Computed values

## AlGa3PAs3 (Amm2), -0.8% [010] uniaxial strain
PBE results
mean atomic volume: 23 Å3/atom

## CSi9 (I-4)
PET-OMat-S (machine-learned potential) results
mean atomic volume: 18 Å3/atom

## La2LuAl3O9 (P-3m1)
r2SCAN results
mean atomic volume: 11 Å3/atom

## B2 CoAl (Pm-3m)
EAM (force field) results
mean atomic volume: 11 Å3/atom